InP (F-43m, No. 216), intrinsic stacking fault (ISF) on (111), normal strain of +3% across the plane (positive = tensile), σ⊥ held at the resulting value and its work included
functional: r2SCAN
expansion normal to the fault plane: 0.01 Å
fault-induced potential step ΔV (electron potential energy), crossing towards the cation face: 0.023 eV

InN (P63mc, No. 186), I1-type BSF on (0001), in-plane biaxial strain of +2% (positive = tensile)
functional: r2SCAN
expansion normal to the fault plane: 0.032 Å
fault-induced potential step ΔV (electron potential energy), crossing towards the cation face: -0.136 eV

InSb (F-43m, No. 216), intrinsic stacking fault (ISF) on (111), ε∥ = −2% (biaxial, in-plane, tension positive)
functional: r2SCAN
expansion normal to the fault plane: 0.009 Å
fault-induced potential step ΔV (electron potential energy), crossing towards the cation face: -0.010 eV

Ta (Im-3m, No. 229), coherent twin boundary with (112) as the twin plane, after in-plane translation away from the ideal configuration, under 2% in-plane biaxial compression
functional: r2SCAN
remark: rough
expansion normal to the fault plane: 0.05 Å